Computed values

r2SCAN+rVV10 gives the ligand transfer Cl* + Htfac → tfac* + HCl (tfac = trifluoroacetylacetonate), which hands tfac to a top Mg atom (originally bonded to 5 Cl) on MgCl2(10-14) (1.56 nm² cell) an equilibrium length of the newly formed O-Mg bond in the optimized product structure of 2.17 Å.